LiLaCd₄ (Pmma, no. 51) by GGA-PBEsol -> density of states N(E) averaged over approximately EF ± 0.4 eV 0.540 states/eV per atom
WZr₂Si₂ (P4/mbm, no. 127), neutral Si monovacancy, supercell size: 30 atoms by HSE -> density of states N(E) averaged over approximately EF ± 0.4 eV 0.338 states/eV per atom
BiAg₁₄Au (Amm2, no. 38), neutral Ag monovacancy (site 2 of 7), supercell size: 32 atoms by HSE -> density of states N(E) averaged over approximately EF ± 0.4 eV 0.260 states/eV per atom
1T-niobium ditelluride (P-3m1, no. 164), Bi-for-Te substitution, dopant: Bi, 25% by HSE06+D3(BJ) -> density of states N(E) averaged over approximately EF ± 0.4 eV 0.556 states/eV per atom
AgNi5Se8 (I-4m2), neutral Ag-on-Ni antisite (6-fold site), 28-atom cell by LDA -> density of states N(E) averaged over approximately EF ± 0.4 eV 0.679 states/eV per atom
TbAgCu4 (F-43m), Pt substituting for Ag, 1 in 4 by r²SCAN -> density of states N(E) averaged over approximately EF ± 0.4 eV 0.838 states/eV per atom, spin polarisation in the vicinity of the Fermi level -46.71 %, net spin magnetisation per cell 25.25 Bohr magnetons, maximum site-projected spin moment 6.078 Bohr magnetons
Mg3Zr2Ga3 (Pmmm), neutral Mg vacancy (site 2 of 3), 32-atom cell by HSE -> density of states N(E) averaged over approximately EF ± 0.4 eV 0.294 states/eV per atom
AuNi₃YB (P-31m, no. 162), Se-for-B substitution, 1 in every 6 substituted by HSE -> density of states N(E) averaged over approximately EF ± 0.4 eV 0.333 states/eV per atom
BaIrGaO6 (P312) by mBEEF -> density of states N(E) averaged over approximately EF ± 0.4 eV 0.583 states/eV per atom
Pt₂Sn₄Ta₂PSe₁₅ (P3m1, no. 156), widely separated impurity pair by r2SCAN+rVV10 -> density of states N(E) averaged over approximately EF ± 0.4 eV 0.297 states/eV per atom
La4Ni3O8 (I4/mmm) by AM05 -> density of states N(E) averaged over approximately EF ± 0.4 eV 0.406 states/eV per atom
Ti₅Te₈ (C2/m, no. 12), neutral Ti monovacancy (7-fold site), supercell size: 26 atoms by TASK -> density of states N(E) averaged over approximately EF ± 0.4 eV 0.553 states/eV per atom
Ni₇SiAl₈ (Fd-3m, no. 227), widely separated impurity pair by HSE03 -> density of states N(E) averaged over approximately EF ± 0.4 eV 0.250 states/eV per atom
Pt₃Sn₂S₃Se₇ (P3m1, no. 156), neutral Pt monovacancy (site 1 of 3), supercell size: 45 atoms by HSE -> density of states N(E) averaged over approximately EF ± 0.4 eV 0.204 states/eV per atom
La4Pt3Ni (Pmm2) by r2SCAN+rVV10 -> density of states N(E) averaged over approximately EF ± 0.4 eV 0.721 states/eV per atom
MoAl5 (C2/c), Pb substituting for Mo, 1 in 6 by HSEsol -> density of states N(E) averaged over approximately EF ± 0.4 eV 0.304 states/eV per atom